Compound; Space group; System; Theory; Remark; Result
AlK2H5; P4/mmm; -; HLE16; -; electron effective mass m* 0.56 m_e
AlGa5Sb6; R3; -; GGA-PBEsol; -; V/N 28.6 Å3/atom
zinc-blende HgSe; F-43m; -1% (110) biaxial strain; PBEsol+D3; -; lowest optical phonon frequency at Γ (imaginary shown as negative) 138.2 1/cm
Al2GaPAs2; I-4m2; -; MN15-L; -; electron effective mass m* 0.34 m_e
delafossite InCuO2; R-3m; under +3.6% shear between [11-20] and [1-100]; PBEsol+D3(BJ); -; "energy relative to the unstrained structure 2.816 meV atom⁻¹; σ_shear 1.852 GPa"
Ta2AlSn3; Fmm2; -; GGA-PBEsol; -; heat of formation 0.02 eV/atom
LaBa2SbO6; R-3; -; GAM; -; V/N 16.6 Å3/atom
NiPdBr6; R-3; -; LDA+U; not the ground state; total magnetic moment per atom 0.26 μB per atom
Hg4BeSe5; I-4; -; HSE06; -; theoretical direct band gap 0.583 eV
ordered CdS0.5Se0.25Te0.25; R3m; -; BEEF-vdW; without LO-TO splitting; highest-frequency Γ mode without LO–TO splitting 268 1/cm
Zn2Cd4STe5; P3m1; -; Stillinger-Weber (force field); -; "elastic stiffness constant C44 19.59 GPa; ν_H 0.309; longitudinal sound speed in the polycrystalline material 3.687 km/s; polycrystalline transverse sound velocity 1.938 km/s; Debye temperature derived from elastic moduli 207.2 K"
ordered Mg0.4Cd0.4Hg0.2Te; Imm2; -; r2SCAN+SOC; doubtful: it includes the strain energy of another functional's geometry; heat of formation -0.68 eV/atom
ZnHgCdBeS4; Pm; -; HSE06; -; electron effective mass m* 0.20 m_e
ZnLiAgTe2; P3m1; with the lattice vectors of NaLiZnTe2; HSE06; -; theoretical E_gap 1.34 eV
In2B4As3Bi3; P3m1; -; GGA-PBEsol; -; V/N 21.6 Å3/atom
FrNa2AsSe4; I-42m; -; GGA-PBEsol; doubtful; "ε_∞ (isotropic average) 4.775; zero-frequency electronic refractive index (directional average) 2.185"
TaTiN2; Pmmn; with the lattice vectors of TiMoN2; r²SCAN; -; "⟨d_NN⟩ 2.132 Å; avg. NN distance at the Ta site (6 neighbors) 2.146 Å"
SrAs2Se3S; P1; -; r²SCAN; -; "hole effective mass (harmonic mean over directions) 1.399 m_e; max. Γ phonon freq. (computed cell) 386.9 1/cm; mixing energy relative to SrAs2S4 and SrAs2Se4 in the P1 structure -10.86 meV atom⁻¹"
BiLi3S4; I-42m; -; rev-vdW-DF2; -; heat of formation -0.85 eV/atom
ordered Al1.5Ga0.5S2Te; Cm; -; HSE06; -; V/N 25.8 Å3/atom
SnV2; I4/mmm; -1% (100) biaxial strain; GGA-PBEsol; -; V/N 15.2 Å3/atom
Sr3Ca5As4; C2; -; GGA-PBEsol; -; incompressibility 37 GPa
Rh9VHf2; P-3m1; -; GGA-PBEsol; -; "DOS near E_F (about ±0.4 eV) 0.818 states/eV per atom; Voigt–Reuss–Hill shear modulus 140.7 GPa; Young's modulus E in the Hill approximation 357.1 GPa; max. Γ phonon freq. (computed cell) 255.2 1/cm; mixing energy relative to VRh3 and HfRh3 in the Pm-3m structure 8.797 meV atom⁻¹; ν_H 0.269"
Cu4IrRh; P4/mmm; -; HSE06; -; theoretical E_gap 0.00 eV